The (11-20) surface of Hf2TaC2N (space group P3m1) (8.0 Å film) was studied in HSE06, where its average DOS within approximately ±0.2 eV of the Fermi level equals 0.276 states/eV per atom.
The (10-11) surface of NbCu2 (space group P6/mmm) (10.5 Å film) was studied in PBEsol, where its average DOS within approximately ±0.2 eV of the Fermi level equals 0.483 states/eV per atom.